| formula | symmetry | system | method | remark | magnetic moment [μB/atom] |
|---|---|---|---|---|---|
| Co10LaNd | No. 47 | (100) biaxial strain, ε = -1.5% | PBE | - | 1.39 |
| VTi2HfO8 | No. 115 | - | r2SCAN | - | 0.08 |
| Co8PdMg3 | No. 115 | - | PBEsol | - | 1.00 |
| NiZnC2O6 | No. 148 | - | PBE | - | 0.20 |
| NiPd | No. 187 | +2.25% (10-10) biaxial strain, out-of-plane dimension fixed | SCAN | doubtful: the cells may be in different spin or electronic states, so their differences needn't come from the stated change | 0.61 |
| Ru4GeSi | No. 187 | - | PBE | - | 0.26 |
| FeMgGeO4 | No. 62 | - | r2SCAN | - | 0.00 |
| MnFe2Pt4Ni5 | Pmm2 | +3% uniaxial strain along [100] | PBEsol | - | 1.18 |
| Cr2MgP4O14 | No. 2 | - | r2SCAN | - | 0.29 |
| MnPd | R-3m | - | LDA (VWN) | not the ground state | 2.09 |
| NbRuBa2O6 | No. 123 | (110) biaxial strain, ε = +3% | vdW-DF2 | - | 0.12 |
| VTe2 (vanadium(IV) telluride) | - | sheet | PBEsol | doubtful | 0.18 |
| MnNiBAs | Pm | at 6 GPa | PBE | - | 0.26 |
| MnNiSSe | Pmc21 | - | PBEsol | - | 0.75 |
| C14 Laves phase TiFe2 | P63/mmc | - | RPBE | doubtful | 0.83 |
| Bi4NiCr3 | No. 164 | - | r2SCAN | - | 1.35 |
| VTiBa2S6 | No. 164 | +2% (0001) biaxial strain, out-of-plane dimension fixed | PBEsol | - | 0.03 |
| Cr4K2O9 | No. 84 | - | r2SCAN | - | 0.00 |
| BaPbRu2O6 | Imm2 | - | WC | - | 0.29 |
| Mn2LuBaO6 | No. 65 | - | r2SCAN | - | 0.70 |
| InFeMo | No. 107 | keeping the MoFeAl lattice | RPBE | - | 0.34 |
| Ni5Fe3 | No. 25 | (001) biaxial strain, ε = +1% | PBEsol | - | 1.41 |
| NiCo2FeB4 | No. 6 | pressure: 16 GPa | r2SCAN | - | 0.07 |
| Ni3PdCo3Fe | No. 115 | -1.2% strain applied along the [001] axis | PBEsol | - | 1.22 |
| EuGeN2 | No. 156 | - | SCAN | - | 1.69 |
| NiClI | - | sheet | PBEsol | - | 0.66 |
| AgCuFeO2 | Pnma | - | r2SCAN | - | 0.00 |
| Mn8Y3B6 | No. 69 | - | PBE | - | 0.77 |
| L12 MnPd3 | Pm-3m | - | PBE | - | 1.15 |
| L12 InNi3 | - | - | PW91 | - | 0.15 |
| Sr2MnO3 | C2/c | - | PBE+U | - | 0.00 |
| CrAgSSe | No. 160 | +1.5% strain applied along the [0001] axis | PBEsol+U | - | 0.75 |